β-trisilicon tetranitride, magnesium replacing silicon adjacent to hydrogen at an interstitial site, total magnetic moment 1 μB for q = 0 and 0 μB for q = -1, metastable configuration at q = 0
functional: DD-r2SCAN + one-dimensional multiphonon theory with HSE06 coupling
remark: from an extrapolated curve; near or past the s-wave limit, so it only shows fast capture; such values missed their lab check badly, and real capture can be far faster
hole-capture cross section of the -1 charge state at 300 K, direct multiphonon process: 1.8e-12 cm²

monoclinic zirconium oxide, interstitial zirconium, total spin moment of 1 μB in the +1 charge state and 0 μB in the 0 charge state
functional: HISS
remark: the host also self-traps holes; such values missed their lab check
photoluminescence linewidth at 0 K for recombination of a valence-band hole with the defect in charge state 0: 0.45 eV